DFT results

r2SCAN gives CrPd14Bi in P4/mmm an intraband plasma frequency of 3.44 eV, a √⟨v_F²⟩ of 2.34 ×10⁵ m/s, a resistivity–mean free path product (ρλ) of 11.1 ×10⁻¹⁶ Ω m², a smallest principal plasma frequency of 3.21 eV, a Drude plasma energy (maximum over directions) of 3.55 eV and a ρ × λ (best axis) of 10.6 ×10⁻¹⁶ Ω m². r2SCAN+U gives Li2CaNpCl8 in P-1 an average volume of lithium atoms by Bader partitioning of 3.7 Å^3, an average volume of calcium atoms by Bader partitioning of 13.6 Å^3, an average volume of neptunium atoms by Bader partitioning of 18.5 Å^3 and an average volume of chlorine atoms by Bader partitioning of 35.7 Å^3.